{"compound": "HfPt₄Se₁₀", "space_group": "P3̄m1", "system": "neutral Seᵢ defect, 45-atom cell, from the pure elements", "method": "MACE-MPA-0 (machine-learned potential)", "remark": "doubtful: it includes the strain energy of another functional's geometry", "defect formation energy [eV]": 1.92}
{"compound": "AlB₃P₂As₂", "space_group": "P3m1", "system": "neutral Va_As defect (4-fold site), 32-atom cell, from the pure elements", "method": "PBEsol", "defect formation energy [eV]": -0.28}